Crystal, Space group, System, Method, Remark, Formation energy E_f [eV]
In2BP2As, I-4m2, "point defect As(B)^0, 30-atom cell, from the pure elements", MACE-MPA-0 (machine-learned potential), -, -1.1
Ge7Si3, R3m, "point defect V(Ge)^0 (site 7 of 7), 30-atom cell, Si-rich", DFT (LDA), doubtful, 2.6
Hf4CN3, Pm-3m, "point defect V(Hf)^0 (next to 6 N), 32-atom cell, from the pure elements", PET-OMat-S (machine-learned potential), -, 2.4
W2Si3Ge, Amm2, "point defect Si(W)^0 (next to 2 Ge and 8 Si), 36-atom cell, from the pure elements", LAK, doubtful: it includes the strain energy of another functional's geometry, 5.4
tetratantalum hafnium pentacarbide (HfTa4C5), C2/m, "point defect V(C)^0 (next to 6 Ta), 30-atom cell, from the pure elements", DFT (PBEsol), -, 0.6
Nb6CN2, P-3m1, "neutral N vacancy, 36-atom cell, from the pure elements", DFT (r2SCAN), doubtful: it includes the strain energy of another functional's geometry, 3.0
NbSi3C4, P3m1, "point defect Li(i)^0, 32-atom cell, from the pure elements", optB88-vdW, doubtful: it includes the strain energy of another functional's geometry, 0.9
Sn2PtS3Se3, -, "neutral S vacancy (site 1 of 3) in a sheet, 27-atom cell, from the pure elements", MACE-MPA-0 (machine-learned potential), -, 1.2
PtAu, P4/mmm, "neutral Au vacancy, 32-atom cell, Pt-rich", DFT (PBE), doubtful: it includes the strain energy of another functional's geometry, 0.7
ZrMoS4, Pmma, "point defect V(Zr)^0, 24-atom cell, from the pure elements", PBE+D3(BJ), -, 6.6
W2Mo2S5Se3, P3m1, "point defect V(W)^0 (next to 6 S), 36-atom cell, from the pure elements", r2SCAN+rVV10, doubtful: it includes the strain energy of another functional's geometry, 5.8
WMoS3Se, P3m1, "point defect Mo(W)^0, 24-atom cell, from the pure elements", DFT (LDA), doubtful: it includes the strain energy of another functional's geometry, -0.2
sodium bismuth sulfide (NaBiS2), R-3m, "point defect Na(Bi)^0, 28-atom cell, from the pure elements", SevenNet-l3i5 (machine-learned potential), -, -0.1
L12 LaPd3, Pm-3m, "point defect Pd(i)^0, 32-atom cell, Pd-rich", DFT (PBEsol), -, 0.3
MgZn7O8, P3m1, "point defect V(Zn)^0 (site 6 of 7), 48-atom cell, from the pure elements", DFT (PBE), -, 5.3
TaNb3Se8, P2/m, "point defect V(Se)^0 (site 4 of 4), 24-atom cell, from the pure elements", r2SCAN+D3(BJ), -, 3.0
benitoite-type BaTiSi3O9, -, "point defect H(i)^0, 28-atom cell, from the pure elements", DFT (PBEsol), -, 1.4
Zn2Hg2S3Se, Pmm2, "neutral S-on-Se antisite, 32-atom cell, from the pure elements", DFT (r2SCAN), doubtful: it includes the strain energy of another functional's geometry, 0.0
TiPdGe, P31m, "neutral Ge vacancy (next to 3 Pd and 6 Ti), 27-atom cell, from the pure elements", DFT (PBE), -, 2.9
MgGeTi2O6, R3, "point defect V(Mg)^0, 40-atom cell, from the pure elements", DFT (r2SCAN), doubtful: it includes the strain energy of another functional's geometry, 3.1
MgZn3O4, Pm-3m, "point defect Mg(Zn)^0, 32-atom cell, from the pure elements", SevenNet-0 (machine-learned potential), -, -2.8
FeSi-type osmium monosilicide, -, "point defect Si(Os)^0, 32-atom cell, Os-rich", DFT (r2SCAN), doubtful: it includes the strain energy of another functional's geometry, 3.5
L10 TiGa, -, "point defect O(i)^0, 32-atom cell, Ga-rich", DFT (LDA), doubtful: it includes the strain energy of another functional's geometry, -3.4
SnBiSbSe4, R3m, "point defect Se(Sn)^0, 28-atom cell, from the pure elements", revTPSS, doubtful: it includes the strain energy of another functional's geometry, 1.6
AlB2N2P, Cm, "point defect V(P)^0, 36-atom cell, from the pure elements", PBE+D3(BJ), -, 3.1
PbGeSi14, P-42m, "neutral Li interstitial, 32-atom cell, from the pure elements", revPBE, doubtful: it includes the strain energy of another functional's geometry, 0.3
2H-silver, -, "point defect B(i)^0, under -0.75% of biaxial strain in the (0001) plane, 36-atom cell, from the pure elements", PET-OMat-S (machine-learned potential), -, 2.1
MgZnO2, R-3m, "neutral O vacancy (next to 6 Zn), 32-atom cell, from the pure elements", SevenNet-0 (machine-learned potential), -, 4.7
TiNbCuAl5, P4/mmm, "neutral Cu vacancy, 32-atom cell, from the pure elements", MACE-MPA-0 (machine-learned potential), -, 1.3
HfSnO4, Cm, "point defect V(O)^0 (site 2 of 8), 36-atom cell, from the pure elements", DFT (PBEsol), doubtful, 6.3
GaAlS3, C2/m, "neutral Al interstitial, 30-atom cell, from the pure elements", DFT (PBEsol), doubtful: it includes the strain energy of another functional's geometry, 1.0
NbWS3Te, P3m1, "neutral W vacancy, 24-atom cell, from the pure elements", PBE+D3(BJ), -, 6.0